## Hg(PF6)I in P1
r²SCAN+rVV10 results
dNN(P–F): 1.58 Å
dNN(Hg–F): 2.50 Å
dNN(Hg–I): 2.69 Å

## In2O3, interstitial Ni diffusion, bixbyite, +2 charge state, unpaired electrons: 2
CCSD(T) embedded in RPA+ results
remark: this method missed its lab check
migration barrier in all three dimensions: 1.27 eV

## Li8N2Se in I4_1md, H_i
r²SCAN with HSE06 band edges results
(1+/1−) thermodynamic transition level above the valence band edge: 2.35 eV
(1+/1−) thermodynamic transition level below the conduction band edge: 0.65 eV

## La2MgRuO6 in R-3, (10-11) face, O-terminated, with LaO, O and Ru beneath, from the bulk band edges
DFT-HSE06 results
ionization potential: 4.05 eV

## DyZnPO in R-3m, (0001) surface, ending in Zn over P, from the bulk band edges
DFT-r2SCAN results
remark: 4f levels left out
ionization potential: 4.37 eV

## shandite-type Co3In2S2, (01-12) face, S-terminated, with 2 Co beneath and, on the other side, CoIn2-terminated, with S beneath
DFT-r2SCAN results
γ_avg: 1.06 J m-2
average tensile surface stress (τ11 + τ22)/2: 0.3 N/m

## Fe2Pt3 in Fdd2, (100) face, Pt-terminated, with Fe beneath
DFT-r2SCAN results
workfunction: 5.08 eV

## CsCa(N3)3·H2O in P-1, V_N, site multiplicity 2, Wyckoff letter i, coordinates 0.04, 0.82, 0.45
r²SCAN with HSE06 band edges results
(1+/0) thermodynamic transition level above the valence band edge: 3.49 eV
(1+/0) thermodynamic transition level below the conduction band edge: 1.92 eV
(0/1−) thermodynamic transition level above the valence band edge: 4.53 eV
(0/1−) thermodynamic transition level below the conduction band edge: 0.88 eV
(1−/2−) thermodynamic transition level above the valence band edge: 5.21 eV
(1−/2−) thermodynamic transition level below the conduction band edge: 0.19 eV

## monoclinic HfO2 in P21/c, Mg on Hf's site next to Si on Hf's site
DFT-HSE06 results
metastable (1−/2−) thermodynamic transition level above the valence band edge: 1.33 eV
metastable (1−/2−) thermodynamic transition level below the conduction band edge: 4.36 eV

## Ge3SiO8 in P3_221, Al_Si
DFT-HSE06 results
remark: further charges may be stable
(0/1−) thermodynamic transition level above the valence band edge: 1.47 eV
(0/1−) thermodynamic transition level below the conduction band edge: 4.48 eV

## MnCoRhGa in F-43m, (111) surface, ending in Co over Ga
DFT-r2SCAN results
workfunction: 3.84 eV

## Ba(AsF6)2 in P1, As_i
DFT-HSE06 results
(3+/1+) thermodynamic transition level above the valence band edge: 2.55 eV
(3+/1+) thermodynamic transition level below the conduction band edge: 5.50 eV

## BaZnGeSe4 in Ama2, (110) face, terminated by 2 Se, with BaZnGe beneath, from the bulk band edges
r²SCAN+rVV10 results
ionization potential: 6.07 eV

## NaMgAs in P4/nmm, (001) face, Na-terminated, with As beneath
DFT-r2SCAN results
surface energy per unit area: 0.32 J m-2

## Nb2AsS10 in P2_12_12
r²SCAN+rVV10 results
calculated Eg^dir: 1.20 eV

## Ba4SrSn5O15 in P4/mmm, (001) face, SnO2-terminated, with BaO, SnO2, BaO, SnO2 and SrO beneath, from the bulk band edges
DFT-HSE06 results
ionization potential: 6.48 eV

## CdInSbTe in R3m, O_Sb
DFT-HSE06 results
(1+/0) thermodynamic transition level above the valence band edge: 0.81 eV
(1+/0) thermodynamic transition level below the conduction band edge: 0.00 eV

## AgAlSeS in Cc, (110) face, Ag-terminated, with Se and Ag beneath, from the bulk band edges
DFT-r2SCAN results
ionization potential: 5.85 eV

## AgHg2InS4 in I-42m, (110) face, terminated by half a plane of Hg2S2, with AgInS2 beneath
r²SCAN+rVV10 results
surface energy per unit area: 0.47 J m-2

## Sr2Zr3O8 in C2/m, Ni_Zr, site multiplicity 4, Wyckoff letter h, frac. coords 0 0.26 0.5
DFT-HSE06 results
(1−/2−) thermodynamic transition level above the valence band edge: 2.06 eV
(1−/2−) thermodynamic transition level below the conduction band edge: 3.45 eV
(2−/3−) thermodynamic transition level above the valence band edge: 5.21 eV
(2−/3−) thermodynamic transition level below the conduction band edge: 0.29 eV

## ScHf3N4 in Pm-3m, (110) face, terminated by half a plane of Hf2N2, with ScHfN2 beneath
DFT-r2SCAN results
workfunction: 2.49 eV

## BaSb2Se4 in P2_1/c, Te_Sb, atomic position 4e: 0.01, 0.51, 0.36
DD-RSH-CAM results
(1+/1−) thermodynamic transition level above the valence band edge: 1.00 eV
(1+/1−) thermodynamic transition level below the conduction band edge: 0.73 eV

## Mg2CdTe3 in Cc, (101) face, Mg2CdTe3-terminated, with Mg2CdTe3 beneath, from the bulk band edges
r²SCAN+rVV10 results
electron affinity χ: 3.55 eV

## Sc4Rh2Pd in R-3m, (0001) face, Sc-terminated, with Rh beneath
DFT-r2SCAN results
vertical relaxation of surface scandium (negative towards the centre of the slab): -0.05 Å